Simulation summary

compound & symmetry & case & method & remark & result \\
\hline
NF$_3$ adsorbed on amorphous Si$_3$N$_4$ with 4.3 NH$_2$ and 4.3 NH per nm² & - & non-dissociative adsorption, θ = 0.86 nm⁻² & RPBE-D3//r2SCAN+rVV10 & not checked against measurements; one small patch, and a learned potential made the glass; the surface is metastable, as it has a lower form; at best metastable, as a reacted form is lower in r2SCAN+rVV10 & adsorption energy E$_{ads}$ (negative = exothermic) -0.15 eV \\
NH$_2$⁻ formation from AlH(NH$_2$) by gas-phase DEA with loss of neutral AlH & - & - & ωB97M-V//ωB97X-D3(BJ) & not checked against measurements & 0 K thermochemical limit for the reaction 2.25 eV \\
fluorinated monoclinic ZrO$_2$(001), with 7.5 bridging F per nm², after adsorbing 7.5 HF per nm² & - & removal of one surface atom as H2O(g), 1.07 nm² slab cell & rev-vdW-DF2//r2SCAN+rVV10 & not checked against measurements; a rebuilt layer, which a real surface needn't reach; an upper bound & removal energy at the easiest site found, with any ligands taken from the surface 0.95 eV \\
free pair of neutral sulfur and rhodium atoms & - & most stable electronic state found within the spin-unrestricted approach & scalar-relativistic r2SCAN & - & expectation value of the total spin-squared operator S² at r = 0.6 Å 0.76; expectation value of the total spin-squared operator S² at r = 0.7 Å 0.76; expectation value of the total spin-squared operator S² at r = 0.8 Å 0.76; expectation value of the total spin-squared operator S² at r = 0.9 Å 3.76; expectation value of the total spin-squared operator S² at r = 1 Å 3.76; expectation value of the total spin-squared operator S² at r = 1.1 Å 3.76 \\
single Al impurity in organosilicate low-k glass (SiCOH) with one methyl group for each three Si & - & q = 0, cell-to-cell mean & r²SCAN & the glass is a bond-switching model & Q$_{Bader}$(Al) at the saddle point of the migration path 1.43 e; net spin moment at the transition state of migration 1 μB; d$_{NN}$(Al) at the migration transition state 1.86 angstrom; E$_{strain}$ of the glass (transition state of migration) 7.11 eV \\
pristine Pt(111) & - & one impact of a neutral 4 eV Xe atom, 45° off-normal incidence, aimed along a line 0.92 Å from one top-layer Pt atom and 1.05 Å from another, substrate temperature 0 K & r2SCAN molecular dynamics & not checked against measurements; one trajectory, not a mean & final translational energy E$_f$ of scattered Xe 2.15 eV; retained energy fraction of reflected Xe 53.8 %; polar exit angle θ$_f$ of scattered Xe, measured from the normal 46 degrees; angular deflection of the scattered xenon from its initial direction 89 degrees \\
amorphous In-Ga oxide (In:Ga = 3:1) & - & Ga atom (bonded to 5 O; 2.68 Å from the defect) at an O vacancy (charge 0; the missing O was bonded to 1 In and 2 Ga; nearest metals Ga at 2.0 Å, In at 2.0 Å, Ga at 2.7 Å, Ga at 3.2 Å and In at 3.5 Å) & r²SCAN & such values missed their lab check; a learned potential made the glass & ⁷¹Ga quadrupolar coupling constant C_Q 34.2 MHz; asymmetry parameter η of the electric field gradient tensor 0.33 \\
amorphous HfO$_2$ surface bearing 6.7 OH groups per nm² & - & tetrakis(tert-butoxo)hafnium adsorbed on a full inhibitor layer of ethanol (bound by EtOH + OH* → C2H5O* + H2O; 5.9 per nm²), in-plane cell area 1.19 nm² & optB88-vdW//r2SCAN+rVV10 & not checked against measurements; crowded by its periodic images; one patch of a glass that a learned potential made & adsorption energy of the intact molecule, negative when bound -1.45 eV \\
amorphous In-Ga-Zn oxide (In:Ga:Zn = 4:1:1) & - & O atom (bonded to 2 In and 1 Ga; 2.71 Å from the defect) at an O vacancy holding one H (charge +1; as H on metal; the missing O was bonded to 2 In, 1 Ga and 1 Zn; nearest metals Ga at 2.0 Å, Zn at 2.2 Å, In at 2.4 Å, In at 2.6 Å and In at 2.8 Å) & r²SCAN & such values missed their lab check; a learned potential made the glass & ¹⁷O quadrupolar coupling constant C_Q 5.07 MHz; asymmetry parameter η of the electric field gradient tensor 0.28 \\
In-Zn-O in the amorphous phase (In:Zn at. ratio 1:3) & - & Zn atom (bonded to 5 O; 2.89 Å from the defect) at interstitial H (charge -1; as a hydroxyl; nearest metals Zn at 2.3 Å, Zn at 2.4 Å, Zn at 2.5 Å, Zn at 2.7 Å and Zn at 2.9 Å) & LAK on r2SCAN geometries & such values missed their lab check; a learned potential made the glass; it may ionize in a larger cell; metals trap two of the electrons, and in HSE06 such forms are almost never as stable as charge +1; includes a lasting rearrangement of the glass & ⁶⁷Zn C_Q 24.9 MHz \\
4-layer stack of InSe in AbbA CaaC AccA CaaC stacking & - & stacking listed bottom to top, anions in uppercase & rev-vdW-DF2 with spin-orbit coupling & not checked against measurements & valence band edge relative to the vacuum level above the top surface (at 0.17 of the distance from Γ to M) -5.626 eV; layer 1 contribution to the VBM (layers counted from the bottom) 18 %; layer 2 contribution to the VBM (layers counted from the bottom) 36 %; layer 3 contribution to the VBM (layers counted from the bottom) 32 %; layer 4 contribution to the VBM (layers counted from the bottom) 14 %; zone-center conduction-band minimum (CBM) measured from the upper-surface vacuum level -5.019 eV \\
interstitial fluorine in amorphous indium zinc oxide (In:Zn = 1:1) & - & site occupied as fluoride at defect charge -1, F lying 2.06 Å from one Zn and 2.40 and 2.46 Å from two In cations, electron chemical potential at the CBM, ½F$_2$ reference state & HSE06 (relaxed in HSE06) & a learned potential made the glass; not checked against measurements; one site in one model & energy required to form the defect in charge state -1 -2.80 eV \\
reaction Ni(acac)2* → Ni(CH3C(O)CHC(CH2)O)(acac)* + H* on Ni/Si-terminated NiSi(111) precovered with 2.6 Si per nm² & - & 1.54 nm² cell, acac: acetylacetonate & RPBE//rev-vdW-DF2 & the reactant is unbound in this method, so this means little & activation energy from the adsorbed reactant 1.38 eV \\
the reaction HCHO* → HCO* + H* on Si-terminated hexagonal MoSi2(10-11) & - & - & rev-vdW-DF2 & - & transition-state C–H bond length for the bond being broken 1.61 angstrom; rigid-slab imaginary frequency at the first-order saddle point, given as a positive number 997 cm⁻¹; net adsorbate charge at the transition state from Bader analysis -1.64 e; ΔZPE‡ (forward) -0.16 eV \\
layered-hexagonal GaN with zero layer buckling imposed & - & in-plane lattice fixed to that of wurtzite (0001) at +2% biaxial strain & r2SCAN+rVV10 & the same calculation in HSE06 missed its lab check & calculated bandgap 2.10 eV \\
clean Cu(111) vs. amorphous HfO$_2$ with 6.7 OH/nm² & - & initial uptake of HfCl4 after the inhibitor diethyl sulfide (100 Pa; a full layer wherever it stays), precursor partial pressure 10 Pa & transition-state theory on r2SCAN+rVV10 (no better than guessing on published processes) & this method missed its lab check on sticking probabilities; first steps on ideal surfaces, not a film's selectivity; one patch of a glass that a learned potential made; the limits are for a further step that takes 1 s or no time; this approach missed its lab check on selectivity; uptake on Cu(111) is rough; uptake on HfO2 may be too high & lower bound on the uptake rate on Cu(111) relative to that on HfO$_2$ at 150 °C, as log10 -3.0; lower bound on the uptake rate on Cu(111) relative to that on HfO$_2$ at 250 °C, as log10 -7.5; lower bound on the uptake rate on Cu(111) relative to that on HfO$_2$ at 350 °C, as log10 -7.2; upper limit of log10 of the uptake rate on Cu(111) over that on HfO$_2$ at 150 °C 0.0; upper limit of log10 of the uptake rate on Cu(111) over that on HfO$_2$ at 250 °C 0.0; upper limit of log10 of the uptake rate on Cu(111) over that on HfO$_2$ at 350 °C 0.0 \\
4H-SiC & - & chromium at an interstitial site & DD-RSH-CAM & a lower state may be missing; a charge may not be stable; this method missed its lab check & lower limit of the stable charge states -1 e \\
amorphous In$_2$O$_3$ (a-In$_2$O$_3$) & - & O atom (bonded to 4 In at 2.16 to 2.30 Å), no defects, quench #2 & r2SCAN with semicore states & such values missed their lab check; a learned potential made the glass & ¹⁷O quadrupolar coupling constant C_Q -2.15 MHz \\
the gas-phase dissociation MnI(CO)3⁻ → Mn(CO)3 + I⁻ & - & - & ωB97M-V//ωB97X-D3(BJ) & not checked against measurements; the double hybrid and the other functionals disagree & energy of dissociation at 0 K 1.99 eV \\
a-InGaZnO$_4$ model prepared by cooling at 3 K/ps & - & Ga atom (bonded to 5 O at 1.89 to 2.10 Å), no defects, quench #1 & HSE06 on r2SCAN geometries & such values missed their lab check; a learned potential made the glass & ⁷¹Ga quadrupolar coupling constant C_Q -11.8 MHz \\
aqueous conversion of [Zn(NH2OH)2(H2O)4]²⁺ (octahedral, singlet, ligand bound by 1 O on N and 1 amine N, protonated at O on N and amine N) to [Zn(NH2OH)2(H2O)4]²⁺ (octahedral, singlet, ligand bound by 1 O on NH and 1 amine N, protonated at O on N and coordinated O on N) & - & ligand, in any protonation state: hydroxylamine & ωB97M-V/SMD//B3LYP-D4 with no outer waters & not checked against measurements; a structure keeps a stray imaginary mode & standard Gibbs energy difference (products − reactants) at 25 °C 19.9 kJ mol⁻¹ \\
carbon-doped oxide (SiCOH) with one CH3 per Si (amorphous Si$_{22}$C$_{22}$O$_{33}$H$_{66}$ model) & - & reaction Si-O + H2O → Si-OH + H-O of one molecule with one Si-O bond, at one Si–O–Si bridge of 128° chosen for a low-energy transition state and product, scissile bond 1.65 Å, 3 O and 1 C around the attacked Si, 2 Si around the leaving O & PBE0-D3(BJ) on r2SCAN+rVV10 geometries & the same calculation in r2SCAN+rVV10 missed its lab check on reaction energies; the glass is a bond-switching model & net reaction energy E$_{rxn}$ (reference: molecule in vacuum and empty glass matrix, negative values favorable) -0.53 eV \\
a-SiO$_2$ (1 OH : 6 Si) with a single Mg interstitial & - & charge state 0, ground-state site in each structural model, averaged over models & r²SCAN & the glass is a bond-switching model & QTAIM charge of Mg 1.74 e; total magnetic moment 0 μB \\
pristine Ru(0001) & - & band of the symmetric C-H stretch of CH3 bonded to three Ru (one mode per cell) at the reacting site before the step Me* + H* → CH4 (earlier: CH4 dissociates at a bond to H), 1.0 nm² per periodic cell & r2SCAN+rVV10 & - & mean bond length ⟨r⟩ of the stretching bonds 1.121 angstrom; axial component of the bond's Cartesian interatomic force constant 23.8 eV/Å² \\
Heusler Cu$_2$HfAl & - & after r2SCAN structural relaxation & LAK & - & average Fermi velocity 8.38 ×10⁵ m/s \\
pristine RuAl (110) facet & - & C atom (in C8H10O2Ru; bonded to 3 H and C; one of 2 alike) of reacted tricarbonyl(2,3-dimethylbutadiene)ruthenium (split into C8H10O2Ru (on Al and Ru) and CO (on Ru)), at a coverage of 1.00/nm² & r2SCAN ΔSCF on r2SCAN+rVV10 geometries & its lab check passed, but had no case like this; other products may be lower; a charge-transfer final state, so the main line may lie higher & C 1s BE (vs. E$_F$, one-point calibration to experiment) 284.65 eV \\
chlorine adatom layer on (010)-oriented ScSi with Sc/Si surface termination (axes chosen so that c < a < b) & - & slab cell with a surface area of 1.16 nm² & r2SCAN+rVV10//rev-vdW-DF2 & not checked against measurements; the program warned about an electronic state & adsorbate formation energy averaged over the layer, 0.9 nm⁻², with the chemical potential set by Cl$_2$(g) -3.65 eV; adsorbate formation energy averaged over the layer, 3.4 nm⁻², with the chemical potential set by Cl$_2$(g) -3.59 eV; adsorbate formation energy averaged over the layer, 5.2 nm⁻², with the chemical potential set by Cl$_2$(g) -3.41 eV; adsorbate formation energy averaged over the layer, 6.9 nm⁻², with the chemical potential set by Cl$_2$(g) -3.29 eV; adsorbate formation energy averaged over the layer, 7.7 nm⁻², with the chemical potential set by Cl$_2$(g) -3.11 eV \\
gas-phase reaction MnCp(CO)2(PH3) → MnCp(CO)2 + PH3 & - & - & a collision-limit estimate on PBE0-D3(BJ) & not checked against measurements; a ground state's spin is unsure & maximum possible log10 k∞ at 200 °C, k∞ in s⁻¹ 3.1; maximum possible log10 k∞ at 300 °C, k∞ in s⁻¹ 5.8; maximum possible log10 k∞ at 400 °C, k∞ in s⁻¹ 7.8 \\
alpha-Al2O3 & R-3c & N on O's site, charge -1 & HSE06 & - & separation between the nitrogen atom and each of its 2 nearest aluminum atoms 1.81 angstrom; stretching force constant between nitrogen and each of its 2 nearest aluminum atoms 13.7 eV/Å²; interatomic distance r(N–Al) to the 3rd through 4th closest Al atoms 1.89 angstrom; N–Al bond-stretching force constant k (3rd–4th closest Al atoms) 8.1 eV/Å² \\
the reaction Ti(N(CH3)2)2Cl* + AlH(CH3)2Cl* → TiH(N(CH3)2)2Cl* + Al(CH3)2Cl* on Al-terminated Al3Ti(110) & - & - & rev-vdW-DF2 & this method puts whole depositions too far uphill; an adsorbate has partly split & Δ$_r$E for separately adsorbed species -0.10 eV \\
surface reaction O$_2$_ads → 2 O_ads at the Al/Rh-terminated (110) surface of RhAl & - & - & rev-vdW-DF2 & it probably has a faster way to split & length of the breaking O-O bond at the TS 1.67 angstrom; rigid-slab imaginary frequency at the first-order saddle point, given as a positive number 374 cm⁻¹; net adsorbate charge at the transition state from Bader analysis -1.54 e; ΔZPE‡ (forward) -0.02 eV \\
diamond (C) & - & nickel at an interstitial site, charge state q = 0 & PBEsol (partly with r2SCAN force constants) + T-matrix and Boltzmann transport & the same calculation in r2SCAN missed its lab check; from a small supercell, whose images affect the defect strongly & lattice thermal conductivity κ$_L$ (300 K, 1e17 defects/cm³) 2280 W m-1 K-1; 300 K lattice thermal conductivity at a defect density of 1E18 cm-3 2090 W m-1 K-1; k$_L$ (300 K, defect conc. 1e19 cm⁻³) 1330 W m-1 K-1; κ$_{ph}$ (T = 300 K, N$_{def}$ = 1 × 10²⁰ cm⁻³) 374 W m-1 K-1 \\